* InGaZnO4 quenched into the amorphous state at 270 K ps⁻¹, O atom (bonded to 2 In and 1 Zn; 3.22 Å from the defect) at interstitial H (charge -1; as H on metal; nearest metals In at 1.8 Å, Zn at 2.0 Å, Zn at 2.5 Å, Ga at 3.2 Å and Zn at 3.2 Å): r²SCAN (remark: not checked against measurements; a learned potential made the glass; usually not the lowest form at this charge; includes a lasting rearrangement of the glass; without the cell's charged background, about 0.2 eV higher per unit of positive charge; with the core hole its sign may differ) O 1s BE shift (initial state only) vs. mean O BE of the defect-free film -0.78 eV, O 1s BE shift (initial state only, same atom, defective minus pristine) -0.29 eV